DFT results

Compound & Space group & Case & Theory & Surface energy [J/m^2] \\
\hline
BaY2F8 & I222 & (011) surface & r²SCAN & 0.59 \\
orthorhombic ZrCoSi (zirconium cobalt silicide) & Pnma & (101) face & r²SCAN & 1.95 \\
orthorhombic Sm₄AlSe₂ (samarium aluminum selenide) & Cmcm & (130) face & r²SCAN+rVV10 & 0.93 \\
tetragonal MnFeGa₂ intermetallic & P4/mmm & (110) face & r²SCAN & 1.55 \\
LiSr3RuO6 & R-3c & (11-20) surface & r²SCAN & 1.09 \\
orthorhombic Fe2 Ge1 K1 N1(021) surface & Cmcm & - & r²SCAN & 0.77 \\
RhAu8 & I4/mmm & (411) surface & r²SCAN & 1.06 \\
tetragonal TaIr₂Zn intermetallic & I4/mmm & (114) face & r²SCAN & 2.63 \\
ErPbH & P4/nmm & (210) surface & r²SCAN+rVV10 & 0.98 \\
Al4SiC4 & P63mc & (21-30) surface & r²SCAN & 1.97 \\
hexagonal Ti₂MnFe₃ intermetallic & P6₃/mmc & (112̄3) face & r²SCAN & 2.51 \\
orthorhombic BaLaAgS₃ (barium lanthanum silver sulfide) & Pnma & (101) face & r²SCAN+rVV10 & 0.67 \\
orthorhombic LaNiGa intermetallic & Pnma & (010) face, without spin polarization & r²SCAN & 1.01 \\
A15 Nb₃Pt(210) surface & Pm3̄n & - & r²SCAN & 2.60 \\
orthorhombic InAl₂N₃ (indium aluminum nitride) & Cmc2₁ & (310) face & r²SCAN & 2.05 \\
orthorhombic tetraarsenic trisulfide(111) surface & Pnma & - & r²SCAN+rVV10 & 0.15 \\